Computed values

C4H12Sb10S8 (space group #2), pressurized to 2 GPa by rVV10 → reciprocal of the direction-averaged inverse hole effective mass 3.011 m_e
LiCdInSe3 (space group Cm), +2% biaxial strain in the (010) plane by TASK (remark: doubtful) → reciprocal of the direction-averaged inverse hole effective mass 0.627 m_e
PbMg2Se2Te (space group Immm) by LDA → reciprocal of the direction-averaged inverse hole effective mass 0.141 m_e
In6WO12 (space group #148), (10-10)-plane biaxial strain: +2.4%, cell clamped out of plane by PBEsol → reciprocal of the direction-averaged inverse hole effective mass 5.888 m_e, mean in-plane stress σ∥ (positive = tensile) 8.071 GPa
InAlTe2 (space group #8) by r2SCAN (remark: doubtful) → reciprocal of the direction-averaged inverse hole effective mass 0.522 m_e
La2PbI2 (space group R-3m), -0.5% biaxial strain in the (001) plane by rev-vdW-DF2 (remark: doubtful: the gap is so narrow that the bands may be inverted) → reciprocal of the direction-averaged inverse hole effective mass 0.619 m_e
Ba2Sc2S5 (space group #46), using the Ba2Lu2S5 cell parameters by BLYP → reciprocal of the direction-averaged inverse hole effective mass 0.507 m_e
cubic SrSnO3 (space group Pm-3m), +3% biaxial strain in the (111) plane by GLLB-SC (remark: doubtful) → reciprocal of the direction-averaged inverse hole effective mass 1.337 m_e